Simulation summary

PBEsol gives Cs₃K₃ZnSe₄ in P6₃mc (remark: doubtful) a harmonic average of the effective mass of holes over crystal directions of 1.265 m_0.
PBE predicts that WSBr in F-43m (remark: doubtful) has a harmonic average of the effective mass of holes over crystal directions of 3.761 m_0.
PBE+D3(BJ) predicts that a nanosheet of In₂SeS in R3m (2 monolayers) (remark: doubtful) has a harmonic average of the effective mass of holes over crystal directions of 3.275 m_0.
PBEsol predicts that Cd₄ZnS₃Se₂ in Imm2 has a harmonic average of the effective mass of holes over crystal directions of 0.250 m_0, a Voigt–Reuss–Hill shear modulus of 18.80 GPa, a Hill-averaged Young's modulus of 51.04 GPa, a Poisson's ratio (Hill) of 0.358 and a longitudinal sound velocity vl (polycrystalline) of 4.058 km/s.
optB86b-vdW gives ScAlO3 in Imma a harmonic average of the effective mass of holes over crystal directions of 1.295 m_0.
LDA predicts that Sn2S3Se in C2/m has a harmonic average of the effective mass of holes over crystal directions of 0.435 m_0.
PBEsol predicts that Cs₂PbGeCl₆ in Fm3̄m has a harmonic average of the effective mass of holes over crystal directions of 0.120 m_0, a Voigt–Reuss–Hill shear modulus of 12.26 GPa, a Hill-averaged Young's modulus of 32.07 GPa, an ω_max(Γ) of the simulation cell of 257.6 cm⁻¹, a Poisson's ratio (Hill) of 0.307 and a longitudinal sound velocity vl (polycrystalline) of 3.332 km/s.
r2SCAN gives a nanosheet of alpha-GeS (3 monolayers) (remark: doubtful) a harmonic average of the effective mass of holes over crystal directions of 1.910 m_0.
mBJ gives Sc₂AlN₃ in Immm a harmonic average of the effective mass of holes over crystal directions of 0.449 m_0.
r2SCAN+D3(BJ) gives rhombohedral Bi₂Te₃ a harmonic average of the effective mass of holes over crystal directions of 0.160 m_0. In the lab, it shows a hole mass of 0.2 m_e (300 K).
PBE+D3(BJ) gives a sheet of 3R-MoSe2 in R3m (5 layers) a harmonic average of the effective mass of holes over crystal directions of 0.873 m_0.
PBE gives CdZnCl4 in P2/m (remark: doubtful) a harmonic average of the effective mass of holes over crystal directions of 1.311 m_0.